formula	space group	case	theory	remark	result
wurtzite CdS (P6₃mc) in which 2.78% of the S sites hold Br, a dopant density of 5.5×10²⁰ cm⁻³	-	without spin-orbit coupling, r2SCAN+rVV10 cell size and shape kept as before doping, periodically spaced neutral dopants	LAK on r²SCAN geometries	not checked against measurements	band velocity at EF normalised to the undoped value after correction for band folding by the dopant array 0.99; spectral weight of the unfolded band at the Fermi surface 99 %; Br band character at EF 1.3 %; fraction of the band on the replaced host atom prior to doping, at the Fermi surface 1.4 %
interstitial H near the SiO2/Ge(001) interface	-	within amorphous SiO2, 1.0 Å off interface 2, attached to 1 O in charge state q = +1, to 1 O in charge state q = -1	HSE06 hybrid DFT	one site in one model	net magnetic moment (spin only) in charge state +1 0.00 μ_B; shortest bond length of the H atom, to O, charge state +1 0.969 Å; IAO partial charge on H (charge state +1) 0.44 e
fluorinated anatase TiO2 (101) surface bearing 5.2 terminal F/nm² and 5.2 bridging F/nm², after 1.7 O/nm² were each substituted by 2 F	-	1.16 nm² supercell	r²SCAN+rVV10	a rebuilt layer, which a real surface needn't reach	vacuum level offset between the modified and unmodified surfaces (modified minus unmodified), referenced to the bulk-like region of the slab 0.09 eV
diamond cubic Si	Fd-3m	Be on Si's site, charge -1, spin 1/2, about Cs symmetry, nucleus: Si with 4 Si at 2.36 to 2.37 Å, 5.8 Å from the atom with the most spin	r²SCAN on HSE06 geometries	probably depends on the cell's size	net unpaired spin inside the atomic Voronoi polyhedron 0.025 electrons